Computed values

[r²SCAN] amorphous In-Ga oxide (In:Ga = 1:5), O atom (bonded to 2 In and 2 Ga at 1.96 to 2.32 Å), defect-free, quenched sample 1 (remark: such values missed their lab check; a learned potential made the glass): C_Q (e²qQ/h) of ¹⁷O = 1.29 MHz, EFG tensor asymmetry = 0.45
[transition-state theory on r²SCAN+rVV10] non-crystalline SiO2 with 4.1 surface OH groups per square nanometer, reaction O-H* + MoCl5 → O-MoCl4* + HCl at a full inhibitor layer of dichlorodimethylsilane (bound by SiMe2Cl2 + H* → SiC2H6Cl* + HCl; 2.8 per nm²), 1.45 nm² periodic slab, gas held at 10 Pa (remark: not checked against measurements; one patch of a glass that a learned potential made; the slab has a lower form; with estimated vibrations): Arrhenius Ea of the reaction from the adsorbed state at 400 °C = 1.16 eV, base-10 logarithm of the Arrhenius A factor for reaction from the adsorbed precursor state in s⁻¹ at 400 °C = 10.8, log k (base 10, k in s⁻¹) for the surface reaction from the adsorbed state at 400 °C = 2.1, base-10 logarithm of the reverse rate coefficient in s⁻¹ at 400 °C = 7.2, log10 of the reactive uptake coefficient at 400 °C = -11.7
[B3LYP-D4/C-PCM] first transition state in the aqueous oxidation of the Si-H bond of Si(SiH3)(NH2)(OH)-H (a cluster model of silicon with nitrogen) by peracetic acid, 3 further explicit waters, etchant at 1 mol/L, multistep oxidation; at this point: Si-O forms: length of the Si–H bond to the leaving group = 1.502 angstrom, magnitude of the imaginary wavenumber = 77 cm-1, length of the forming Si–O bond = 2.230 angstrom, ∠(incoming group···central atom–leaving group) = 171 degrees
[r²SCAN ΔSCF on r²SCAN+rVV10 geometries] amorphous Al2O3 with 7.2 OH per nm², surface Al atom (bonded to 5 O, and to N of the adsorbate; 2.0 Å below the adsorbate-free surface's top heavy atom) beside intact adsorbed N2H4, coverage 0.90 per nm² (remark: one small patch, and a learned potential made the glass; the surface is metastable, as it has a lower form): Al 2p3/2 CLS relative to the substrate component = 0.65 eV, initial-state component of the Al 2p3/2 binding energy shift with respect to the substrate line = 0.52 eV, Al 2p3/2 XPS shift due to final-state effects, measured from the substrate's own peak = 0.13 eV
[DD-PBE0] interstitial O2 in amorphous Ga-Zn-O (Ga:Zn = 1:2), cavity-adjacent position occupied in the 0 charge state by spin-triplet O2, both O atoms uncoordinated by metal (remark: a learned potential made the glass; not checked against measurements, and a related check on crystals missed; one site in one model): (0/-2) transition level below the conduction band = 1.24 eV, (0/-1) acceptor level below the conduction band = 1.18 eV, (-1/-2) double acceptor level below the conduction band = 1.29 eV
[r²SCAN+rVV10] β-Si3N4(0001) terminated with 6.0 NH2/nm² and 6.0 NH/nm², etch step (*N)2(*NH)SiF + FNO(g) → (*N)2SiF2 + *NH(NO) (FNO breaking the Si-N back bond (to *NH)), lateral cell area of 1.50 nm²: length of the Si–F bond formed in the reaction, in the product geometry = 1.63 angstrom, length of the new N-N bond in the product = 1.33 Å
[r²SCAN] amorphous InGaZnO4 of low density (4.75 g/cm³), In atom (bonded to 5 O; 3.95 Å from the defect) at an O vacancy (charge 0; the missing O was bonded to 1 In, 1 Ga and 1 Zn; nearest metals In at 1.7 Å, Ga at 1.7 Å, Zn at 2.4 Å, Ga at 3.0 Å and Zn at 3.7 Å) (remark: such values missed their lab check, which had only other elements; a learned potential made the glass): ¹¹⁵In quadrupolar coupling constant C_Q = 352 MHz, EFG tensor asymmetry = 0.12
[r²SCAN+rVV10] trisilylamine adsorbed on Si(100)-(2×1), with one NH2 and one H on each dimer, and every NH2 on the same side of the row, 0.85 intact molecules per nm² (remark: not checked against measurements): electronic adsorption energy ΔE_ads, exothermic negative = -0.51 eV
[r²SCAN-D4//ωB97X-D3(BJ)] gas-phase dissociative ionization e⁻ + GaMe2(OMe) → GaMe2 + OCH3⁺ (rearranged) + 2 e⁻ (remark: not checked against measurements): 0 K thermochemical threshold energy = 11.29 eV
[HSE] monoclinic HfO2 in #14, N on the O site (NO), oxygen site having 3 hafnium neighbours, mean distance 2.08 Å, excess of spin-up over spin-down worth 1 μB at charge +2 and 0 μB at charge +1, charge +2 relaxed to a metastable form (remark: one charge is never the lowest (negative U); the host also self-traps holes; such barriers missed their lab check, and real ones can be far lower): hole capture barrier from Marcus theory (initial charge state +1) = 0.01 eV
[BEEF-vdW on rescaled rev-vdW-DF2 geometries] S absorbed interstitially just under the (111) surface of Al, 2.0 sulfur atoms per nm², in the most stable of the sites lying up to 2.15 Å under the surface (remark: the same calculation in rev-vdW-DF2 missed its lab check on pure metals; a host atom moved far off its site): absorption energy (μ_S = E(H2S) − E(H2), gas-phase references, exothermic negative) = 0.61 eV, relative energy vs. surface S = 2.39 eV
[transition-state theory with Eckart tunneling on r²SCAN-D4//ωB97X-D3(BJ)] gas-phase protolysis RhCp(CO)2 + HI → RhI(CO)2 + CpH (remark: the same calculation in ωB97M-V missed its lab check on rates): log10 k_HPL at 100 °C (k in cm³/molecule/s) = -23.8, log10 k_HPL at 200 °C (k in cm³/molecule/s) = -21.7, log10 k_HPL at 300 °C (k in cm³/molecule/s) = -20.3, log10 k_HPL at 400 °C (k in cm³/molecule/s) = -19.3
[RPBE ΔSCF on r²SCAN+rVV10 geometries] (111)-oriented CoSi2 with a bare surface ending in the atomic planes Si, Co, Si, Co atom (bonded to 7 C, and to Si of the surface) of intact adsorbed CoCp(CO)2, surface coverage 0.91 nm⁻² (remark: not checked against measurements; partly dissociated, with a bond stretched by over 18%; less sure for a transition metal in a compound): core-level Co 2p3/2 binding-energy shift (relative to Co bonded to 7 C in gaseous CoCp(CO)2, after adding the adsorbate-free surface's work function) = -1.69 eV
[PBE0-D3(BJ)//ωB97X-D3(BJ)] gas-phase electron-impact dissociative ionization e + Ga(SiCl3)Cl2 → GaCl2⁺ + SiCl3 + 2e (remark: not checked against measurements): 0 K thermochemical threshold energy = 10.93 eV
[r²SCAN ΔSCF on r²SCAN+rVV10 geometries] hydroxylated monoclinic ZrO2(-111), with 4.5 bridging OH per nm², surface Zr atom (bonded to 7 O, and to O of the adsorbate; 1.2 Å below the adsorbate-free surface's top heavy atom) beside the adsorbed product of the step OH* + MeSO3H → O3SMe* + H2O, coverage 0.75 per nm² (remark: its lab check passed, but had no case like this; the product may have lower forms; less sure for a transition metal in a compound): Zr 3d5/2 CLS relative to the substrate component = 0.46 eV, initial-state component of the Zr 3d5/2 binding energy shift with respect to the substrate line = 0.40 eV, Zr 3d5/2 XPS shift due to final-state effects, measured from the substrate's own peak = 0.06 eV
[r²SCAN + T-matrix and Boltzmann transport] cubic BN in #216, Cl on the N site (ClN), 1 × 10²⁰ cm⁻³ defects in the +1 charge state, 1 unpaired electron each, excluding scattering by free carriers (remark: this method missed its lab check on dopants that give free carriers; the defect's scattering is probably a little low; leaves out scattering by the defect's spin or reorientation): mean phonon-defect scattering rate at 3 THz (force-constant perturbation only) = 0.074 ns⁻¹, mean phonon-defect scattering rate at 4 THz (force-constant perturbation only) = 0.25 ns⁻¹, mean phonon-defect scattering rate at 6 THz (force-constant perturbation only) = 1.4 ns⁻¹, mean phonon-defect scattering rate at 8 THz (force-constant perturbation only) = 5.1 ns⁻¹, mean phonon-defect scattering rate at 12 THz (force-constant perturbation only) = 38 ns⁻¹, mean phonon-defect scattering rate at 16 THz (force-constant perturbation only) = 130 ns⁻¹
[HSE06 on r²SCAN geometries] amorphous In-Ga-Zn oxide (In:Ga:Zn = 4:2:3), O atom (bonded to 2 Ga and 2 Zn; to 1 In, 2 Ga and 1 Zn without the defect; 3.34 Å from the defect) at an O vacancy holding one H (charge -1; as H on metal; the missing O was bonded to 1 In, 1 Ga and 1 Zn; nearest metals Zn at 1.8 Å, In at 1.8 Å, In at 2.8 Å, In at 2.9 Å and Ga at 3.1 Å) (remark: such values missed their lab check; a learned potential made the glass; metals trap two of the electrons, and in HSE06 such forms are almost never as stable as charge +1): C_Q (e²qQ/h) of ¹⁷O = -2.53 MHz
[r²SCAN+rVV10] freestanding Hf0.5Zr0.5O2 membrane with (111) faces and 5 cation layers, derived from the monoclinic P21/c polymorph, hafnium and zirconium occupying alternate planes, 1 HCl added to each face of the 49 Å² cell (remark: not checked against measurements; sensitive to the arrangement of H): mean bond length of Cl bound to 1 cation (at the face with the lower vacuum level) = 2.48 Å, mean Bader charge of Cl bound to 1 cation (at the face with the lower vacuum level) = -0.68 e, average metal–oxygen bond distance for O bonded to 2 cations on the side with the lower vacuum level = 2.01 angstrom, mean Bader partial charge of O with cation coordination number 2 at the lower-vacuum-level termination = -1.27 e, average metal–oxygen bond distance for O bonded to 3 cations on the side with the lower vacuum level = 2.13 angstrom, mean Bader partial charge of O with cation coordination number 3 at the lower-vacuum-level termination = -1.31 e
[transition-state theory on optB88-vdW//r²SCAN+rVV10] Cu(111) (clean surface), reaction [C4H10N]* + HfCl4 → Cl* + [C4H10N]HfCl3 at a full inhibitor layer of butylamine (bound by BuNH2 → C4H10N* + ½ H2; 6.1 per nm²), less one molecule per cell,, 1.48 nm² periodic slab, gas held at 10 Pa (remark: not checked against measurements; from a constrained structure, not a true saddle; the top may be a constrained point on the way into the layer; with estimated vibrations): log10 of the net turnover frequency in s⁻¹ at 150 °C, neglecting competing reactions = -5.8, log10 of the net turnover frequency in s⁻¹ at 250 °C, neglecting competing reactions = -4.7, log10 of the net turnover frequency in s⁻¹ at 350 °C, neglecting competing reactions = -3.9
[r²SCAN-D4/SMD//B3LYP-D4] the aqueous cleavage of the Si-O bond of SiF3-OSiF3 (a cluster model of SiO2) by F⁻, 3 further explicit waters, etchant at 1 mol/L, associative path (remark: this method missed its lab check; no saddle was found, so a constrained structure stands in for it): G(TS1) − G(separated reactants) for Si–F formation at 25 °C = 29.1 kJ/mol
[r²SCAN + Boltzmann transport with a constant relaxation time] tetragonal RhLi4H5 in #139, cell and coordinates from the r²SCAN meta-GGA (remark: this method missed its lab check on Hall coefficients for a constant mean free path): ordinary RH (B ∥ a, B → 0, 295 K) = -0.556 ×10⁻¹⁰ m³/C, 295 K low-field ordinary Hall coefficient (B along c, electrons negative, holes positive) = -5.36 ×10⁻¹⁰ m³/C, 295 K ordinary Hall coeff. (low field, avg. over directions, − for electrons, + for holes) = -2.16 ×10⁻¹⁰ m³/C
[LAK with a full core hole on r²SCAN geometries] amorphous 2:1:1 indium-gallium-zinc oxide, O atom (neighbours In at 2.17 Å (which has 6 O), In at 2.18 Å (5 O), In at 2.19 Å (5 O), In at 2.24 Å (6 O)), quenched sample no. 3, free of defects, convolved with a 1 eV broadening function, energies calibrated on the observed peak of ZnO (remark: such values missed their lab check; a learned potential made the glass): oxygen K-edge XAS onset (0.25 Mb cross-section threshold) = 531.62 eV, centre of gravity of the oxygen K-edge X-ray absorption spectrum over 528–548 eV = 538.28 eV, oxygen K-edge absorption peak energy (1st of 5 peaks) = 533.3 eV, energy of the 2nd of 5 maxima in the oxygen K-edge X-ray absorption spectrum = 535.1 eV, position of the 3rd of 5 oxygen K-edge X-ray absorption peaks = 538.1 eV, O K-edge NEXAFS peak position (4th of 5) = 543.3 eV
[LAK on r²SCAN geometries] amorphous In2O3, In atom (neighbours O at 2.08, 2.11, 2.14, 2.18 and 2.30 Å; nearest metal In at 3.21 Å; 2.23 Å from the defect) at an O vacancy (charge +1; the missing O was bonded to 4 In; nearest metals In at 1.9 Å, In at 2.2 Å, In at 2.2 Å, In at 2.7 Å and In at 4.0 Å) (remark: not checked against measurements; a learned potential made the glass; it may ionize in a larger cell; the isotropic part lacks core polarization; this form is never the stable one in HSE06): ¹¹⁵In hyperfine tensor average (Axx + Ayy + Azz)/3 = 28.0 MHz, ¹¹⁵In A-tensor principal value (smallest by absolute value) = 19.0 MHz, second-strongest principal hyperfine coupling to the indium-115 nucleus = 21.0 MHz, principal value of A(¹¹⁵In) with the largest magnitude = 44.0 MHz
[r²SCAN ΔSCF on r²SCAN+rVV10 geometries] Ir(111)-(2×2)-O (θ = 1/4, fcc sites), surface O atom (bonded to 3 Ir, and to Mg of the adsorbate; 0.1 Å above the adsorbate-free surface's top heavy atom) beside intact adsorbed MgCp2, surface coverage 0.98 nm⁻² (remark: its lab check passed, but had no case like this; partly dissociated, with a bond stretched by over 18%): binding energy Eb of the oxygen 1s level with respect to the Fermi energy after calibration to one experimental line = 530.32 eV
[optB88-vdW//rev-vdW-DF2] reaction Ni(cyclo[CCHCHCHCH])(CH2CHCH2)* → Ni(CH2CHCH2)* + cyclo[CCHCHCHCH]* on Ni/Si-terminated NiSi(111) (remark: this method puts whole depositions too far uphill): ΔrE for separately adsorbed species = -0.56 eV
[optB88-vdW//rev-vdW-DF2] SiBr4 adsorbed on Si-terminated HfSi(210) (axes b < c < a) (remark: the same calculation in rev-vdW-DF2 missed its lab check on binding energies): adsorption free energy in the harmonic approximation at 200 °C and 10 Pa = 0.26 eV, adsorption free energy in the harmonic approximation at 300 °C and 10 Pa = 0.51 eV, adsorption free energy in the harmonic approximation at 400 °C and 10 Pa = 0.75 eV
[RPBE-D3//r²SCAN+rVV10] H2O adsorbed on hydroxylated wurtzite ZnO(0001) with 5.6 bridging OH per nm², 0.92 intact molecules per nm² (remark: not checked against measurements; the slab has an unscreened polarization field; a bond of the surface opens): electronic adsorption energy ΔE_ads, exothermic negative = -1.22 eV
[r²SCAN+rVV10] a shorted capacitor of polar (Pca21) Hf0.5Zr0.5O2 (001) between W(110) electrodes, 8 cation planes thick, ordered alloy, bcc W strained to fit the film, abrupt single-domain model, polarization counted from cubic fluorite, with 1 O removed for each outermost cation at its top interface, polarized toward the top interface, at the interface that the polarization points toward (remark: not checked against measurements; the film reconstructed here): number of contacts per unit area between film Zr and electrode W atoms = 17.7 per nm², minimum Zr(film)–W(electrode) interatomic distance d_min = 2.70 angstrom, mean contact distance d(Zr_film–W_electrode) = 3.28 angstrom, number of contacts per unit area between film Hf and electrode W atoms = 17.7 per nm², minimum Hf(film)–W(electrode) interatomic distance d_min = 2.72 angstrom, mean contact distance d(Hf_film–W_electrode) = 3.30 angstrom
[binary-encounter-Bethe (BEB) theory on Hartree-Fock orbitals with an ωB97M-V threshold] gaseous CoCp(CO)2, name: dicarbonyl(cyclopentadienyl)cobalt (remark: not checked against measurements; its ionization threshold is unsure; Hartree-Fock's electronic state may differ from DFT's): total electron impact ionisation cross-section at 50 eV = 15.9 Å², total electron impact ionisation cross-section at 70 eV = 17.6 Å², total electron impact ionisation cross-section at 100 eV = 17.9 Å², total electron impact ionisation cross-section at 200 eV = 15.3 Å², total electron impact ionisation cross-section at 500 eV = 9.65 Å², total electron impact ionisation cross-section at 1000 eV = 6.04 Å²
[harmonic transition-state theory on rev-vdW-DF2] SiBr4* → SiBr3* + Br* on the Si-terminated TaSi2(10-12) surface (remark: this method missed its lab check on barriers): log10(kf/s⁻¹) at 200 °C = 9.3, log10(kf/s⁻¹) at 300 °C = 9.9, log10(kf/s⁻¹) at 400 °C = 10.3, base-10 logarithm of the per-site reverse rate constant in s⁻¹ at 300 °C and unit coverages = -2.7, log10 of the reactive uptake coefficient per gas-surface collision at T = 300 °C = -2.6
[RPBE ΔSCF on r²SCAN+rVV10 geometries] (2×2)-O_hcp/Ru(0001) at θ_O = 0.25, C atom (bonded to 3 H and B; C-B 1.64 Å) of intact adsorbed BMe3, surface coverage 0.99 nm⁻² (remark: not checked against measurements): core-level C 1s binding-energy shift (relative to C bonded to 3 H and B in gaseous BMe3, after adding the adsorbate-free surface's work function) = -2.13 eV
[r²SCAN+rVV10] layered hexagonal (held flat) AlN with Mg on 16.7% of the cation sites and Ti on 16.7% of the cation sites, stress-free, one quasi-random Al32Mg8Ti8N48 cell: crystal volume per cation-sublattice site = 20.52 Å^3, axial ratio c/a = 1.243